Computed values

Q: What does PET-MAD-S 1.6+D3(BJ) (machine-learned potential) give for delafossite LaCuO2 (+3% biaxial strain in the (11-20) plane, other dimensions held)?
A: The energy relative to the unstrained structure is 23.88 meV/atom and the mean biaxial stress (tension positive) is 6.684 GPa.

Task: estimate the r2SCAN meta-GGA result for CaFe2B2 (space group I4/mmm, tetragonal).
Answer: mean density of states in a window of roughly ±0.4 eV centred on E_F 0.457 states/eV per atom, Hill shear modulus 66.06 GPa, Young's modulus (Voigt–Reuss–Hill average) 160.7 GPa, highest Γ-point phonon frequency of the simulation cell 624.4 1/cm, highest spin moment of any atom 1.292 Bohr magnetons and orbital magnetic moment of the most magnetic element 0.019 Bohr magnetons